Computed values

Compound  Space group  System  Theory  Remark  Maximum zone-center phonon frequency (no LO-TO splitting) [cm⁻¹]
PdRbCsH₄  Pmmm, orthorhombic  -  SevenNet-l3i5 (machine-learned potential)  without LO-TO splitting  1817
AlNiCaSi₂  I4̄m2, tetragonal  lattice fixed to that of CaPdAlSi₂  MACE-MPA-0 (machine-learned potential)  without LO-TO splitting  341
ordered In₀.₅Al₀.₅P₀.₅Sb₀.₅  P3m1, trigonal  -  PET-OMat-S (machine-learned potential)  without LO-TO splitting  395
Mg₃CaH₄N₄  P2, monoclinic  -  MACE-MPA-0 (machine-learned potential)  without LO-TO splitting  3133